Formula & System & Functional & Remark & Principal ⁴³Ca hyperfine value (smallest in size) [MHz] & Principal ⁴³Ca hyperfine value (middle in size) [MHz] & Principal ⁴³Ca hyperfine value (largest in size) [MHz] \\
\hline
w-aluminium nitride & Ca–Si complex (Ca_Al–Si_Al), charge +1, spin 1/2, about C1 symmetry, nucleus: Ca with 5 N at 2.17 to 2.88 Å, part of the defect, 2.22 Å from the atom with the most spin & HSE06 & the isotropic part lacks core polarization & -9.39 & -9.57 & -33.9 \\
α-aluminum(III) oxide & Ca–vacancy complex (Ca_Al–V_Al), charge -3, spin 1/2, about C1 symmetry, nucleus: Ca with 6 O at 2.07 to 2.35 Å, part of the defect, 2.07 Å from the atom with the most spin & HSE06 & the isotropic part lacks core polarization & -12.3 & -12.4 & -24.6 \\